Calculations on an As–Zn defect pair (AsSi–ZnSi) in Si (charge +1, spin 1, about C3v symmetry, nucleus: Si with 3 Si at 2.33 to 2.35 Å and 1 Zn at 2.44 Å, 2.44 Å from the atom with the most spin, mean of 3 alike) with HSE06 (remark: the ground state is unsure; probably depends on the cell's size; the isotropic part lacks core polarization) yield an isotropic ²⁹Si hyperfine coupling a of -27.3 MHz and an axial ²⁹Si hyperfine coupling b (A∥ = a + 2b) of -13.8 MHz.